AuTaCl7 (gold tantalum chloride) [P1, #1] / r²SCAN / volume: 29.9 Å³ per atom
Sc2CoC3 (scandium cobalt carbide) [Amm2, #38] / r²SCAN / formation enthalpy: -0.46 eV/atom
CaSO4 [P3121], no spin / r²SCAN / formation enthalpy: -2.35 eV/atom; vs experiment: CaSO4 (Cmcm): formation enthalpy -1434.5 kJ/mol (298 K, anhydrous)
Ba2O6PbTe [I4/m, #87] / HSE / formation enthalpy: -1.91 eV/atom
LiGdO2 (lithium gadolinium oxide) [C2/m, #12] / r²SCAN / ρ_calc: 7.06 g cm⁻³ / decomposition energy (negative if stable): 11 meV atom⁻¹ / crystal binding energy relative to isolated atoms: 5.88 eV/atom
LaY2Ge6 (lanthanum yttrium germanide) [P4_2/nmc, #137] / r²SCAN / net magnetization: 0.00 μB per atom
Ta-Fe compound Ta4Fe3 [P6/mmm, #191] / r²SCAN / net magnetization: 0.69 μB per atom
LiTiIrO4 (lithium titanium iridium oxide) [Imma, #74] / HSE / computed E_gap: 1.97 eV
Y-Ni-Pd-Sn compound YNiPdSn [F-43m, #216] / r²SCAN / net magnetization: 0.00 μB per atom
KTe (potassium telluride) [I4/mcm, #140] / r²SCAN / ρ_calc: 3.88 g cm⁻³ / decomposition energy (negative if stable): 15 meV atom⁻¹ / crystal binding energy relative to isolated atoms: 2.56 eV/atom / total density of states (TDOS) at EF: 0.32 per eV per atom
Sc-Au-Ga compound Sc3Au4Ga2 [Amm2, #38] / r²SCAN / volume: 18.4 Å³ per atom
NaBaFe2O6 (sodium barium iron oxide) [C2/m, #12] / r²SCAN / formation enthalpy: -1.78 eV/atom